DFT results

| compound | symmetry | method | net magnetic moment μ [μ_B/atom] |
|---|---|---|---|
| Fe2Si | P-3m1 | WC | 0.7 |